With HSE06 ΔSCF on r²SCAN+rVV10 geometries, we obtain for an I atom (in I3Si; bonded to Si; one of 2 alike) of reacted SiI4 (split into I3Si (on Hf and O) and I (on Hf)) on (1̄11)-oriented monoclinic HfO₂ after surface hydroxylation (2.3 × 10¹⁴ terminal and 2.3 × 10¹⁴ bridging OH groups/cm²) (surface coverage 0.76 nm⁻²) (remark: its lab check passed, but had no case like this; other products may be lower) an EB(I 3d5/2) (adsorbate-free surface E_vac = 0, calibrated to one experimental line) of 625.60 eV.